First-principles data

amorphous InGaZnO<sub>4</sub> with a low mass density of 5.53 g cm⁻³, O atom (bonded to 2 In and 1 Ga; 2.03 Å from the defect) at interstitial H (charge -1; as a hydroxyl; nearest metals In at 2.6 Å, Ga at 2.6 Å, Ga at 3.1 Å, In at 3.3 Å and Ga at 3.4 Å) by r2SCAN (remark: not checked against measurements; a learned potential made the glass; metals trap two of the electrons, and in HSE06 such forms are almost never as stable as charge +1; without the cell's charged background, about 0.2 eV higher per unit of positive charge; with the core hole its sign may differ) => O 1s binding energy shift in the initial-state approximation, relative to the O mean in the pristine film 0.62 eV, initial-state contribution to the O 1s binding energy shift, referenced to the same atom with no defect present 0.19 eV